Computed values

| formula | symmetry | theory | result |
|---|---|---|---|
| Li₂BaSnSe₄ | I-42m | r²SCAN+rVV10 | field gradient Vzz (Li) 0.176 ×10²¹ V/m²; field gradient's asymmetry (Li) 0.00; quadrupole coupling size (Li) 0.170 MHz; highest NQR line (Li) 0.085 MHz; field gradient Vzz (Ba) -1.13 ×10²¹ V/m²; field gradient's asymmetry (Ba) 0.00 |
| Pa3P4 | I-43d | DFT (r2SCAN) | field gradient Vzz (P) -0.63 ×10²¹ V/m²; field gradient's asymmetry (P) 0.00 |
| V₂Ni₂Pd | P4/mbm | DFT (r2SCAN) | field gradient Vzz (V) 2.80 ×10²¹ V/m²; field gradient's asymmetry (V) 0.56; quadrupole coupling size (V) 3.52 MHz; highest NQR line (V) 0.730 MHz; field gradient Vzz (Ni) 2.26 ×10²¹ V/m²; field gradient's asymmetry (Ni) 0.29 |
| NaGeTaO5 | C2/c | DFT (r2SCAN) | field gradient Vzz (Na) 1.28 ×10²¹ V/m²; field gradient's asymmetry (Na) 0.50; quadrupole coupling size (Na) 3.23 MHz; highest NQR line (Na) 1.68 MHz; field gradient Vzz (Ge) -1.91 ×10²¹ V/m²; field gradient's asymmetry (Ge) 0.77 |
| CuAmOSe | P4/nmm | DFT (r2SCAN) | field gradient Vzz (Cu) 0.31 ×10²¹ V/m²; field gradient's asymmetry (Cu) 0.00; quadrupole coupling size (Cu) 1.64 MHz; highest NQR line (Cu) 0.819 MHz; field gradient Vzz (O) -0.46 ×10²¹ V/m²; field gradient's asymmetry (O) 0.00 |
| FrNaFe₂Cl₈ | C2/m | r²SCAN+U+rVV10 | field gradient Vzz (Fr) 17.5 ×10²¹ V/m²; field gradient's asymmetry (Fr) 0.92; field gradient Vzz (Na) -0.30 ×10²¹ V/m²; field gradient's asymmetry (Na) 0.28; quadrupole coupling size (Na) 0.757 MHz; highest NQR line (Na) 0.383 MHz |
| CsAgS4 | P212121 | r²SCAN+rVV10 | field gradient Vzz (Cs) -5.04 ×10²¹ V/m²; field gradient's asymmetry (Cs) 0.76; quadrupole coupling size (Cs) 0.418 MHz; highest NQR line (Cs) 0.084 MHz; field gradient Vzz (Ag) -7.45 ×10²¹ V/m²; field gradient's asymmetry (Ag) 0.89 |
| Ca₈Au₂Sn | C2/m | DFT (r2SCAN) | field gradient Vzz (Sn) 9.59 ×10²¹ V/m²; field gradient's asymmetry (Sn) 0.68 |